First-principles data

Formula	Symmetry	Case	Theory	Remark	Result
3C-SiC	F-43m	Mg on Si's site, 3C polytype, charge +1, spin 3/2, about Td symmetry, nucleus: Mg with 4 C at 2.13 Å, part of the defect, 2.13 Å from the atom with the most spin	DD-PBE0 on HSE06 geometries	-	quadrupole coupling eQVzz/h of ²⁵Mg 0.00 MHz; net spin on the atom (in its Voronoi cell) 0.152 electrons
SiC (polytype 3C, space group F-43m, dopant Ti, Si-site dopant occupancy 6.25%, concentration 3.0×10²¹ cm⁻³)	-	neutral dopants arranged periodically, fixed undoped r2SCAN cell, without spin-orbit interaction	TASK on r2SCAN geometries	the same calculation in HSE06 missed its lab check	calculated change in the band gap on doping (between the host-like band edges) 0.230 eV
reaction Ir(EtCp)(cod)* → Ir(cyclo[CCH2CH2CHCHCH2CH2CH])(EtCp)* + H* on Ir(100)	-	cod: 1,5-cyclooctadiene	RPBE//rev-vdW-DF2	this method puts whole depositions too far uphill; an adsorbate's ring lies on the surface, and has nearly left its metal	reaction energy (each species adsorbed separately) -1.75 eV
hydroxyl-terminated α-Al2O3(0001) at a bridging OH coverage of 15.3 nm⁻²	-	surface O atom (bonded to 2 Al, and to Ti of the adsorbate; level with the adsorbate-free surface's top heavy atom; one of 3 alike) beside the adsorbed product of the step O-H* + (O)2TiCl2* → (O)3TiCl* + HCl (earlier: TiCl4 binds at O-H and loses Cl as HCl, then the grafted group loses Cl as HCl to another O-H), at a coverage of 0.73/nm²	PBEsol ΔSCF on r2SCAN+rVV10 geometries	its lab check passed, but had no case like this; the product may have lower forms	core-level O 1s binding energy (from the vacuum level of the adsorbate-free surface, calibrated to one measured line) 534.55 eV; core-level O 1s binding-energy shift (relative to the substrate's own line) 0.21 eV
amorphous Ga2O3	-	O atom (neighbours Ga at 1.85 Å (which has 4 O), Ga at 1.87 Å (4 O), Ga at 1.95 Å (5 O); 3.12 Å from the defect) at an O vacancy (charge 0; the missing O was bonded to 3 Ga; nearest metals Ga at 1.6 Å, Ga at 1.7 Å, Ga at 1.8 Å, Ga at 3.2 Å and Ga at 3.4 Å), 1 eV broadening, energy scale calibrated to ZnO's measured peak	r2SCAN with half a core hole	such values missed their lab check; a learned potential made the glass	onset of the O K-edge absorption (where the cross-section reaches 0.25 Mb) 532.77 eV; centroid of the O K-edge absorption (over 528 to 548 eV) 539.59 eV; peak energy of the O K-edge absorption (1st of 3 peaks) 534.8 eV; peak energy of the O K-edge absorption (2nd of 3 peaks) 540.2 eV; peak energy of the O K-edge absorption (3rd of 3 peaks) 546.1 eV
non-crystalline In-Ga oxide of metal composition In:Ga = 2:1	-	48 In atoms, defect-free, melt-quenched sample 5	r2SCAN	not checked against measurements; a learned potential made the glass	standard deviation over atoms of the initial-state In 1s shift 0.28 eV; lowest initial-state In 1s binding-energy shift (relative to their mean) -0.48 eV; highest initial-state In 1s binding-energy shift (relative to their mean) 0.72 eV
S_O near the amorphous HfO2/MoS2 monolayer heterointerface	-	interface 2, depth 1.4 Å into a-HfO2, 3 hafnium neighbors	r2SCAN+rVV10	one site in one model; a metastable level in HSE06; a nearby site is lower; a lower state of another sort isn't counted; includes a wider rearrangement of the stack; its depth differs with its charge; the same calculation in HSE06 missed its lab check	transition level above valence band of monolayer MoS2 (+4/+3) 0.77 eV
Co at the hcp Ru Σ7(0001) twist boundary	-	taking the place of ruthenium atoms, 0.75 solute atoms per square nanometre	r2SCAN + Landauer transport	this method missed its lab check on pure metals' clean boundaries; what a magnetic solute adds depends strongly on the functional; the functionals differ on the solute's moment; may not be converged	specific resistance of one spin channel alone (spin up) 1.26 fΩ m²; specific resistance of one spin channel alone (spin down) 1.25 fΩ m²
Bi_4 cluster on the clean GaN(10-10) surface	-	most favorable adsorption geometry found, cluster unreacted with the surface	PBEsol	the same calculation in r2SCAN+rVV10 missed its lab check	binding energy per atom against isolated adatoms (positive if bound) 1.00 eV; energy to detach one atom as an isolated adatom 1.81 eV; binding energy per atom against free atoms (positive if bound) 3.21 eV; energy to split into adsorbed clusters of 2 and 2 atoms 0.81 eV
non-crystalline Ga-Zn oxide of metal composition Ga:Zn = 2:1	-	Ga atom (bonded to 4 O; 3.28 Å from the defect) at an O vacancy holding two H (charge 0; as two H on metals; the missing O was bonded to 2 Ga and 1 Zn; nearest metals Ga at 1.7 Å, Ga at 1.9 Å, Zn at 2.0 Å, Zn at 3.0 Å and Ga at 3.1 Å)	r2SCAN	not checked against measurements; a learned potential made the glass; with the core hole its sign may differ	initial-state Ga 1s binding-energy shift (relative to its element's mean in the defect-free film) -0.43 eV; initial-state Ga 1s binding-energy shift (relative to the same atom without the defect) -0.08 eV
hydroxylated (101) face of α-cristobalite SiO2 with 4.9 OH nm⁻² present as single silanols	-	gain peak (mostly the O-H stretch of hydrogen-bonded OH bonded to Si; the lower in wavenumber of 2 such) in the infrared difference spectrum (after less before, reacting groups only, field normal to the surface, 20 cm-1 line width) of the step O-H* + Mo(NMe2)4 → O-Mo(NMe2)3* + HNMe2, 1.6 nm² per periodic cell	r2SCAN+rVV10	such values missed their lab check in r2SCAN+rVV10; the product may have lower forms	harmonic wavenumber 3016 cm-1
solid Sn3(Me)6S3	-	crystallizing as discrete molecules in P43212, with Z = 4 for the primitive cell	rev-vdW-DF2	this method missed its lab check on differences between like compounds; melting and decomposition are ignored; this method overstates metal-organics' vapor pressures, on average over tenfold; this functional's sublimation energies depend on the pseudopotentials	log10 of the vapor pressure in Pa (25 °C) -2.4; log10 of the vapor pressure in Pa (75 °C) 0.4; log10 of the vapor pressure in Pa (125 °C) 2.5; log10 of the vapor pressure in Pa (175 °C) 4.2; sublimation temperature at a vapor pressure of 1 Torr 387 K